{"formula": "Zn3CdMgO5", "sg": "Cm", "case": "neutral cadmium-on-zinc antisite (site 3 of 3), 30-atom cell, chemical potentials of the pure elements", "xc": "GAM", "formation energy [eV]": 0.92}
{"formula": "Ca2Sr6NiPd", "sg": "Amm2", "xc": "DFT-r2SCAN", "remark": "doubtful: it includes the strain energy of another functional's geometry", "formation energy [eV per atom]": -0.12}